non-crystalline niobium lanthanum titanium silicon oxide (La/(Nb+La+Ti+Si) = 0.17, Ti/(Nb+La+Ti+Si) = 0.12, Si/(Nb+La+Ti+Si) = 0.1)
functional: r2SCAN
remark: a learned potential made the glass
total dielectric constant (electronic + ionic): 21.2

non-crystalline zirconium tantalum oxide (Ta/(Zr+Ta) = 0.32)
functional: r2SCAN
remark: a learned potential made the glass
total dielectric constant (electronic + ionic): 22.9

amorphous Al51Y28Si21 oxide
functional: r2SCAN
remark: a learned potential made the glass
total dielectric constant (electronic + ionic): 10.3

non-crystalline hafnium silicon aluminum oxide (Si/(Hf+Si+Al) = 0.27, Al/(Hf+Si+Al) = 0.2)
functional: r2SCAN
remark: a learned potential made the glass
total dielectric constant (electronic + ionic): 12.1

non-crystalline IGTO (In:Sn:Ga = 75:13:12)
functional: r2SCAN
remark: a learned potential made the glass
total dielectric constant (electronic + ionic): 15.5

non-crystalline zinc tin hafnium oxide (Sn/(Zn+Sn+Hf) = 0.21, Hf/(Zn+Sn+Hf) = 0.09)
functional: r2SCAN
remark: a learned potential made the glass
total dielectric constant (electronic + ionic): 14.2

amorphous Ga35Si29In22Sn14 oxide
functional: r2SCAN
remark: a learned potential made the glass
total dielectric constant (electronic + ionic): 10.7

amorphous Si55Al28Ca17 oxide
functional: r2SCAN
remark: a learned potential made the glass
total dielectric constant (electronic + ionic): 6.54

amorphous Zn75Ga25 oxide
functional: r2SCAN
remark: a learned potential made the glass
total dielectric constant (electronic + ionic): 12.6

non-crystalline AlSiON (37.7 at.% Al, 4.7 at.% Si, 40.9 at.% O and 16.7 at.% N)
functional: r2SCAN
remark: a learned potential made the glass
total dielectric constant (electronic + ionic): 9.18

non-crystalline silicon sodium barium oxide (Na/(Si+Na+Ba) = 0.3, Ba/(Si+Na+Ba) = 0.12)
functional: r2SCAN
remark: a learned potential made the glass
total dielectric constant (electronic + ionic): 7.02

non-crystalline Sb-Se (49 at.% Se, balance Sb)
functional: r2SCAN
remark: a learned potential made the glass
total dielectric constant (electronic + ionic): 35.1

non-crystalline Te-Ge (13 at.% Ge, balance Te)
functional: r2SCAN
remark: a learned potential made the glass
total dielectric constant (electronic + ionic): 31.6

non-crystalline IZO (In:Zn = 87:13)
functional: r2SCAN
remark: a learned potential made the glass
total dielectric constant (electronic + ionic): 15.9

amorphous As41Se59
functional: r2SCAN
remark: a learned potential made the glass
total dielectric constant (electronic + ionic): 11.9

amorphous Zn66Hf25In9 oxide
functional: r2SCAN
remark: a learned potential made the glass
total dielectric constant (electronic + ionic): 16.3

non-crystalline barium hafnium oxide (Hf/(Ba+Hf) = 0.5)
functional: r2SCAN
remark: a learned potential made the glass
total dielectric constant (electronic + ionic): 15.2

non-crystalline indium silicon zinc oxide (Si/(In+Si+Zn) = 0.29, Zn/(In+Si+Zn) = 0.29)
functional: r2SCAN
remark: a learned potential made the glass
total dielectric constant (electronic + ionic): 11.2

non-crystalline hafnium lanthanum silicon oxide (La/(Hf+La+Si) = 0.3, Si/(Hf+La+Si) = 0.18)
functional: r2SCAN
remark: a learned potential made the glass
total dielectric constant (electronic + ionic): 16.8

amorphous In62Al16Ga15Sn7 oxide
functional: r2SCAN
remark: a learned potential made the glass
total dielectric constant (electronic + ionic): 13.8

amorphous Hf83Sr9La8 oxide
functional: r2SCAN
remark: a learned potential made the glass
total dielectric constant (electronic + ionic): 19.3

non-crystalline Te-Si (41 at.% Si, balance Te)
functional: r2SCAN
remark: a learned potential made the glass
total dielectric constant (electronic + ionic): 11.8

amorphous Hf64Sc28Al8 oxynitride with 22% N
functional: r2SCAN
remark: a learned potential made the glass
total dielectric constant (electronic + ionic): 20.3

amorphous Zn56Sn44 oxide
functional: r2SCAN
remark: a learned potential made the glass
total dielectric constant (electronic + ionic): 14.1